Task: estimate the rev-vdW-DF2 result for the (110) surface plane of CuAl in C2/m (outer planes as cut: Al/Cu/Al/Cu at depths of 0.0/0.5/0.8/1.0 Å, axes: 12.1 × 4.1 × 6.9 Å) (remark: not checked against measurements).
Answer: specific surface energy (at mid-range chemical potentials) 1.60 J m-2, specific surface energy (Al-poor limit) 1.58 J m-2 and specific surface energy (Al-rich limit) 1.62 J m-2

Q: What does r2SCAN give for aluminum and tantalum co-doped tetragonal-phase Hf0.5Zr0.5O2 (P42/nmc), at 3.12% and 3.12% of cation sites, respectively (zero external stress, random alloy modelled by one Hf15Zr15AlTaO64 SQS) (remark: not checked against measurements; the tetragonal cell is distorted, and is tetragonal only on average)?
A: The calculated bandgap energy (counting any defect levels) is 4.36 eV.

Task: estimate the scalar-relativistic PBE0 result for the Mn + Kr system (two neutral atoms in free space) (ΔE = E_pair − ΣE_atom, lowest electronic state identified) (remark: not checked against measurements).
Answer: interaction energy at a separation of 2 Å 2.978 eV, interaction energy at a separation of 2.2 Å 1.703 eV, interaction energy at a separation of 2.4 Å 1.042 eV, interaction energy at a separation of 2.6 Å 0.657 eV, interaction energy at a separation of 2.8 Å 0.412 eV and interaction energy at a separation of 3 Å 0.254 eV

Task: estimate the LDA result for polar orthorhombic (Pca21) ZrO2 with Y on 12.5% of the cation sites and compensating vacancies on 3.12% of the O sites, with the dopants filling adjacent cation planes in turn, normal to the polar phase's a axis (stress-free, Zr28Y4O62 cell, uniform polarization reversal with the polar and spacer layers swapping roles) (remark: not checked against measurements; the polar phase is strongly distorted).
Answer: energy barrier to polarisation reversal, ΔEb 39.0 meV per formula unit, ΔE between final and initial polarization states, E_final − E_initial, with dopants kept on their original sites 36.0 meV per formula unit and half the switched polarization along c 38.9 μC/cm²